Simulation summary

[PBEsol+D3] Cd2OSe (Pnma), (100) surface, 9.0 Å film: electron affinity = 4.80 eV